Computed values

sapphire (Al$_2$O$_3$), C-for-Al substitution, charge +3, spin 1, about C1 symmetry, nucleus: Al with 6 O at 1.84 to 2.03 Å, 2.0 Å from the atom with the most spin / DD-PBE0 on HSE06 geometries (remark: the isotropic part lacks core polarization) / isotropic component of the aluminum-27 hyperfine interaction: -10.9 MHz / ²⁷Al anisotropic hyperfine constant b (A∥ = a + 2b): -0.47 MHz
AlN, N antisite on the Al site, charge -2, spin 1, about Cs symmetry, nucleus: Al with 4 N at 1.88 to 1.90 Å, 5.41 Å from the atom with the most spin, mean of 2 alike / PBEsol on HSE06 geometries (remark: rough, as it's sensitive to the k-mesh; the isotropic part lacks core polarization) / isotropic component of the aluminum-27 hyperfine interaction: 4.75 MHz / ²⁷Al anisotropic hyperfine constant b (A∥ = a + 2b): 0.24 MHz